DFT results

When the tungsten silicide WSi₂ [Fm3̄m] is calculated with LAK (remark: doubtful: it includes the strain energy of another functional's geometry), the formation energy is 0.7 eV per atom. When WSi2 (MoSi2-type, C11b, I4/mmm) is measured, the formation enthalpy is -92 kJ/mol (298 K).
We ran r²SCAN on NbSiO4 [I41md] and found that its formation energy is -2.7 eV per atom.
When the tantalum tungsten telluride TaWTe₄ [P6̄m2] is calculated with PET-OMAD-S (machine-learned potential) (remark: doubtful: it includes the strain energy of another functional's geometry), the formation energy is -0.2 eV per atom.
We ran LDA on the tungsten molybdenum sulfide W₃MoS₈ [Imm2] (remark: doubtful: it includes the strain energy of another functional's geometry) and found that its formation energy is -1.0 eV per atom.
When nevskite (BiSe) [P-3m1] is calculated with LDA (remark: doubtful: it includes the strain energy of another functional's geometry), the formation energy is -0.3 eV per atom. As measured, it has a formation enthalpy of -46.1 kJ/mol (298.15 K).
When Ca2Zr2Se3Te3 [Amm2] is calculated with r2SCAN+rVV10 (remark: doubtful: it includes the strain energy of another functional's geometry), the formation energy is -1.3 eV per atom.
We ran PBE+D3(BJ) on BiSbSe₃ [C2/m] and found that its formation energy is -0.3 eV per atom.
When SnGe [Imm2] is calculated with LDA (remark: doubtful: it includes the strain energy of another functional's geometry), the formation energy is 0.1 eV per atom.